Computed values

gas-phase oxidative addition Cu(hfac) + CH3CH2I → Cu(C2H5)(hfac)I, hfac: hexafluoroacetylacetonate | ωB97X-D3(BJ) | Cu partial charge in the first reactant (Hirshfeld scheme) 0.47 e | C–I bond length (reacting bond, second reactant) 2.13 Å | C–I Mayer bond order in the second reactant (reacting bond) 1.03 | q_Hirshfeld(C) at the reaction site in reactant 2 -0.08 e